crystal  space group  system  measured  method  remark  mean electron effective mass [electron masses]
CsLaZr2O6  Amm2  uniaxial [010] strain of -2%  -  PBE  doubtful  0.77
3C-SiC  F-43m  +3% biaxial strain in the (111) plane  unstrained SiC (zincblende, F-43m): electron mass 0.31 m_e  GLLB-SC  -  0.31
YAlS3  Imma  -  -  PBEsol  -  0.82
GaAlO3  Pmn21  -  -  r2SCAN  -  0.41
gallium(II) selenide  -  two-dimensional structure  -  MS2  doubtful  0.17
ordered PbZr0.5Ti0.5O3  P4mm  uniaxial [100] strain of +1.5%  -  PBE  doubtful  0.91
ordered Cd0.5Zn0.5PS3  C2  (001)-plane biaxial strain: +2%, cell clamped out of plane  -  PBE+D3(BJ)  -  0.28
SrMgSe2  R-3m  -  -  PBE  -  0.17